- Hf₃CrPt₁₂ [P4/mmm]: r2SCAN formation energy -0.94 eV per atom
- CrPd9Te2 [P4/mmm]: r2SCAN formation energy -0.16 eV per atom
- Rb₂AmBr₆ [C2/m]: r2SCAN+rVV10 formation energy -1.71 eV per atom
- La₂Co₂SnSi [P4mm]: r2SCAN formation energy -0.52 eV per atom